First-principles data

| Compound | Symmetry | System | Functional | Remark | Result |
|---|---|---|---|---|---|
| (010) orthorhombic Cd₂ZnO₃ surface | Imm2 | - | r²SCAN | - | surface energy 1.0 J/m² |
| rhombohedral Ba₃Ni₁₇Ga₁₀ | R3̄m | - | r²SCAN | - | volume 15 Å³ per atom |
| tetragonal Ba₄Zr₄Al₁₄Te | P4/mmm | - | r²SCAN | - | elongation of the equilibrium shape 1; flatness of the equilibrium shape 2.26; share of the equilibrium shape on its main form of face 52 %; mean surface energy of the equilibrium shape 0.63 J/m²; formation energy of a 5 nm particle -0.331 eV per atom |
| rhombohedral CuZn₃₂Te₃₂ | R3m | - | r²SCAN | - | density 5.63 g/cm³; energy above competing phases 39 meV/atom; cohesive energy 2.42 eV/atom; states at Fermi level 0.03 per eV per atom |
| orthorhombic Rh₅CuIn₄Ga₂ | Pmmn | - | r2SCAN+rVV10 | - | magnetic moment 0.0 μB per atom |
| tetragonal Ba₂EuZn₂ | I4/mmm | - | r²SCAN | - | magnetic moment 0.0 μB per atom |
| rock-salt zinc sulfide | - | - | G0W0 with the Wannier-Mott model (from r2SCAN) | - | energy of the lowest direct exciton by G0W0 and the Bethe-Salpeter equation 3.48 eV |
| Co8Ir15Zn9 | P3m1 | - | r²SCAN | - | formation energy -0.1 eV per atom |
| trigonal Li₂Mg₂W₂O₉ | P3c1 | - | r²SCAN | - | shear modulus 58 GPa; Young's modulus 149 GPa |
| monoclinic Mg₃Zr₄N₇ | C2/m | - | r²SCAN | - | density 5.54 g/cm³; energy above competing phases 11 meV/atom; cohesive energy 6.04 eV/atom; states at Fermi level 0.15 per eV per atom |
| tetragonal BiVO₄ (bismuth vanadate) | I4₁/acd | - | GGA-PBEsol | - | shear modulus 31 GPa; Young's modulus 83 GPa |
| orthorhombic Hf₄TaCu₃Tl | Cmcm | - | r²SCAN | - | formation energy -0.1 eV per atom |
| orthorhombic TaNbBC | Cmcm | - | GGA-PBEsol | - | volume 11 Å³ per atom |
| Pt4Ga3I | P4/mmm | - | r2SCAN+rVV10 | - | volume 20 Å³ per atom |
| monoclinic CdInO(OH)₂F | Cm | - | r2SCAN+rVV10 | - | shear modulus 26 GPa; Young's modulus 70 GPa |
| (001) monoclinic Ca₂Y₄NiGaGe₄ surface | P2₁/m | - | RPBE | on (001), next to Ca, Ga, Ni and Y | energy of N2's fragments side by side in RPBE -2.42 eV |
| (110) zinc silicate phase II surface | - | against: CdTe | band alignment (HSE06, as a correction to r2SCAN) | about 2.1 eV more on a face of like energy | barrier for electrons from CdTe by HSE06 -0.81 eV; limiting barrier from CdTe by HSE06 -0.81 eV |
| DyY2In3O9 | P63cm | - | HSE | - | density 6.59 g/cm³; energy above competing phases 1 meV/atom |
| (100) tetragonal CuInHfS₄ surface | P4₁22 | - | r2SCAN+rVV10 | may be polar | surface energy 0.8 J/m² |
| trigonal KBiSi₂O₄ | P3̄m1 | - | r²SCAN | - | shear modulus 15 GPa; Young's modulus 40 GPa |
| Sr2TiGeO6 | P4/mmm | - | r²SCAN | - | shear modulus 128 GPa; Young's modulus 315 GPa |
| (011) monoclinic Ge₂MoO₆ surface | P2₁/c | - | r2SCAN+U | - | ionization energy 6.1 eV |
| rhombohedral TlInP₂ | R3m | - | HSE | - | theoretical least direct gap 0.26 eV; theoretical band gap with spin-orbit coupling 0.21 eV |
| cubic FeSb₃ (iron triantimonide) | Im3̄ | - | r²SCAN | - | shear modulus 51 GPa; Young's modulus 123 GPa |
| Pa3O | Immm | (010) surface | r²SCAN | - | surface energy 1.5 J/m² |
| (010) orthorhombic PaCo surface | Cmcm | non-spin-polarized | r2SCAN+rVV10 | - | surface energy 1.6 J/m² |
| willemite-type zinc germanate | - | - | r²SCAN | - | hole self-trapping energy 0.52 eV; depth of the self-trapped hole's level 1.45 eV |
| tetragonal Nb₇Mo₂O₉ | P4/mmm | - | r²SCAN | - | largest atomic moment 0.63 μB; magnetisation 0.00 T; size of the spin polarisation at Fermi level 0.00 %; lead of parallel spins over the best other order -66.1 meV per magnetic atom |
| WZ aluminum arsenide | - | Ge atom occupying an As lattice site (Ge_As) | the study of a defect in HSE06 (with r2SCAN+rVV10's lattice and size correction) | - | defect's donor level by HSE06, below the conduction-band bottom 2.37 eV; defect's acceptor level by HSE06, above the valence-band top 0.43 eV; defect's deepest level by HSE06, from the nearer band edge 0.43 eV |
| orthorhombic NiCuSb₂ | Pmma | - | r²SCAN | - | shear modulus 41 GPa; Young's modulus 108 GPa |
| tetragonal KTl₃F₄ | P4/nmm | - | r2SCAN+rVV10 | - | formation energy -2.1 eV per atom |
| orthorhombic Cs₂ZnO₂ | Ibam | - | HSE | - | theoretical least direct gap 3.78 eV; theoretical band gap with spin-orbit coupling 3.72 eV |